The band of the bend of SiH bonded to two N and O (the lower in wavenumber of 2 such; one mode per cell) at the reacting site after the step O-SiMe3* + SiH(NMe2)3 → O-SiH(NMe2)2* + SiMe3(NMe2) (earlier: SiMe3(NMe2) binds at O-H and loses NMe2 as HNMe2) on Q³ α-cristobalite SiO2(101) surface (4.9 SiOH nm⁻²) (1.6 nm² surface cell) was studied in DFT-PBEsol (remark: such values missed their lab check in r2SCAN+rVV10; the product may have lower forms), where its harmonic wavenumber equals 794 cm-1.